transition-state theory on PBEsol with r2SCAN+rVV10's prefactor run on single Al adatom at a B-type step on Al(111) with In in every other edge site (remark: the same calculation in r2SCAN+rVV10 missed its lab check on barriers; the adatom is metastable, as it's lower once it enters or rearranges the surface; the added element's arrangement is assumed) finished: step-down hop rate per path at 25 °C = 2700 s⁻¹, step-down hop rate per path at 100 °C = 170000 s⁻¹, step-down hop rate per path at 250 °C = 2e+07 s⁻¹, step-down hop rate per path at 400 °C = 2.8e+08 s⁻¹
a collision-limit estimate on ωB97M(2)//PBE0-D3(BJ) run on gas-phase reaction Zr(NMe2)3(OMe) → Zr(NMe2)2(OMe) + NMe2 (remark: not checked against measurements) finished: common logarithm of an upper bound on the high-pressure-limit rate constant in s⁻¹ at 200 °C = -20.7, common logarithm of an upper bound on the high-pressure-limit rate constant in s⁻¹ at 300 °C = -13.6, common logarithm of an upper bound on the high-pressure-limit rate constant in s⁻¹ at 400 °C = -8.7
DFT-PBEsol run on germanium, In_i, most stable configuration on the diffusion path (remark: a rival form or path lies close; the same calculation in r2SCAN missed its lab check) finished: relaxation volume of the defect with charge +1, electron chemical potential at the VBM = 29.4 Å^3, relaxation volume of the defect with charge +1, electron chemical potential at the CBM = 36.5 Å^3
CCSD(T)//ωB97X-D3(BJ) run on gas-phase dissociative electron attachment e⁻ + MoOCl(OEt) → MoO(OEt) + Cl⁻ (remark: not checked against measurements; some of this molecule's thresholds have a large triples correction) finished: thermochemical onset at 0 K = 0.77 eV